| compound | space group | method | result |
|---|---|---|---|
| Zr3Ni2RhGa3 | P-62m, no. 189 | DFT-r2SCAN | shortest Ni–Ga bond length 2.56 Å; shortest Rh–Ga bond length 2.57 Å; shortest Zr–Ni bond length 2.73 Å |
| ordered KSb0.5As0.5 | Amm2, no. 38 | r2SCAN+rVV10 | shortest Sb–As bond length 2.70 Å; shortest K–As bond length 3.39 Å |
| BaPuF6 | R-3m, no. 166 | r2SCAN+U | shortest Pu–F bond length 2.17 Å; shortest Ba–F bond length 2.59 Å |
| Sc3Pd2Pt | P-3m1 | DFT-r2SCAN | shortest Sc–Pt bond length 2.83 Å; shortest Sc–Pd bond length 2.84 Å |
| Y2Hf3Si4 | P21/c, no. 14 | DFT-r2SCAN | NN Si–Si separation 2.53 Å; shortest Hf–Si bond length 2.68 Å; shortest Y–Si bond length 2.88 Å |
| La5Al2Sn5 | C2/m, no. 12 | DFT-r2SCAN | shortest Al–Sn bond length 2.68 Å; NN Sn–Sn separation 3.10 Å; shortest La–Sn bond length 3.30 Å; shortest La–Al bond length 3.35 Å |
| Ba2Rh5Ga4 | Fmmm | DFT-r2SCAN | shortest Rh–Ga bond length 2.45 Å; shortest Ba–Rh bond length 3.43 Å |
| Y2V2Fe15 | R-3m | DFT-r2SCAN | NN Fe–Fe separation 2.46 Å; NN V–V separation 2.49 Å; shortest Y–Fe bond length 3.01 Å |
| C10H12N2O5S | P21, no. 4 | r2SCAN+rVV10 | shortest H–N bond length 1.01 Å; shortest H–O bond length 1.02 Å; shortest C–H bond length 1.08 Å; shortest C–O bond length 1.22 Å; NN C–C separation 1.39 Å; shortest O–S bond length 1.44 Å |
| Sc3Ni4Zn4 | Immm, no. 71 | DFT-r2SCAN | NN Ni–Ni separation 2.36 Å; shortest Ni–Zn bond length 2.38 Å; shortest Sc–Ni bond length 2.69 Å |
| MnGaMoO6 | P42nm | r2SCAN+U | shortest Mn–O bond length 1.90 Å; shortest Mo–O bond length 1.94 Å; shortest Ga–O bond length 1.96 Å |
| orthoferrite EuFeO3 | - | r2SCAN+U | shortest Fe–O bond length 2.00 Å; shortest Eu–O bond length 2.30 Å |
| LaY2MgAu4 | R-3m, no. 166 | DFT-r2SCAN | shortest Mg–Au bond length 2.78 Å; shortest Y–Au bond length 2.96 Å; shortest La–Au bond length 3.15 Å |
| TiV4Cr | P4/mmm, no. 123 | DFT-r2SCAN | shortest V–Cr bond length 2.55 Å; NN V–V separation 2.65 Å; shortest Ti–V bond length 2.72 Å |
| CsLiSiP2 | C2/m, no. 12 | r2SCAN+rVV10 | shortest Si–P bond length 2.24 Å; shortest Li–P bond length 2.39 Å; shortest Cs–P bond length 3.54 Å |
| Cs2Rb3TlF6 | C2/m, no. 12 | DFT-r2SCAN | shortest Rb–F bond length 2.79 Å; shortest Tl–F bond length 2.83 Å; shortest Cs–F bond length 2.92 Å |
| RaLaCuO2(BO3) | P4bm, no. 100 | r2SCAN+U | shortest B–O bond length 1.38 Å; shortest Cu–O bond length 1.97 Å; shortest La–O bond length 2.53 Å; shortest Ra–O bond length 2.84 Å |
| Y3RhPd2Sn3 | P-62m, no. 189 | DFT-r2SCAN | shortest Rh–Sn bond length 2.75 Å; shortest Pd–Sn bond length 2.87 Å; shortest Y–Pd bond length 3.01 Å |
| GdIrI6 | C2, no. 5 | r2SCAN+rVV10 | shortest Ir–I bond length 2.70 Å; shortest Gd–I bond length 3.02 Å |
| RbAuUSe2S | C2/m, no. 12 | r2SCAN+rVV10 | shortest Au–S bond length 2.45 Å; shortest Au–Se bond length 2.53 Å; shortest U–S bond length 2.75 Å; shortest U–Se bond length 2.85 Å; shortest Rb–Se bond length 3.40 Å |
| C14H11N5 | P-1 | r2SCAN+rVV10 | shortest C–H bond length 1.08 Å; shortest C–N bond length 1.16 Å; NN C–C separation 1.39 Å |
| ScTiZnGa | F-43m, no. 216 | DFT-r2SCAN | shortest Sc–Ga bond length 2.81 Å; shortest Ti–Zn bond length 2.81 Å |
| C11H9Cl2N3O4 | P-1 | r2SCAN+rVV10 | shortest H–O bond length 0.99 Å; shortest H–N bond length 1.04 Å; shortest C–H bond length 1.08 Å; shortest C–N bond length 1.15 Å; shortest C–O bond length 1.22 Å; NN C–C separation 1.36 Å |
| Eu2TbPuO6 | C2/m, no. 12 | DFT-r2SCAN | shortest Pu–O bond length 2.20 Å; shortest Tb–O bond length 2.24 Å; shortest Eu–O bond length 2.36 Å |
| Sc3Cu2Ge4 | C2/m | DFT-r2SCAN | shortest Cu–Ge bond length 2.39 Å; shortest Sc–Cu bond length 2.77 Å; shortest Sc–Ge bond length 2.78 Å |
| Pd7Bi2Se2 | C2/m, no. 12 | DFT-r2SCAN | shortest Pd–Se bond length 2.42 Å; shortest Pd–Bi bond length 2.73 Å |
| MoCo3Al2 | P4/mmm | DFT-r2SCAN | shortest Co–Al bond length 2.44 Å; shortest Mo–Co bond length 2.61 Å |
| Cu9ZnAl2 | P4/mmm, no. 123 | DFT-r2SCAN | shortest Cu–Al bond length 2.57 Å; NN Cu–Cu separation 2.57 Å; shortest Cu–Zn bond length 2.57 Å |
| Sc2OBr3 | C2/m, no. 12 | r2SCAN+rVV10 | shortest Sc–O bond length 2.06 Å; shortest Sc–Br bond length 2.70 Å |
| SrIr2Al2 | P4/nmm, no. 129 | DFT-r2SCAN | shortest Ir–Al bond length 2.47 Å; shortest Sr–Ir bond length 3.27 Å |
| ZrRh | Pnma, no. 62 | DFT-r2SCAN | shortest Zr–Rh bond length 2.60 Å |
| La2Co3 | Cmce, no. 64 | DFT-r2SCAN | NN Co–Co separation 2.40 Å; shortest La–Co bond length 2.94 Å |